PBEsol run on BaY2O4 in Fd-3m finished: static dielectric constant ε_0 = 15.5
r2SCAN+D3(BJ)-ATM+SOC run on La2HfZrGe2 in Immm finished: N(E) within ~0.2 eV of E_F = 1.202 states/eV per atom
AM05 run on YGaAs2 in P-4m2 (remark: doubtful: the cell is unstable against strain in DFT) finished: elastic tensor component C11 = 81.28 GPa, elastic tensor component C12 = 26.38 GPa, elastic tensor component C13 = 45.71 GPa, elastic tensor component C33 = 94.57 GPa, elastic tensor component C44 = -12.99 GPa
GW (G₀W₀@r2SCAN) run on SrYScTe4 in P2/m finished: theoretical minimum direct band gap = 1.699 eV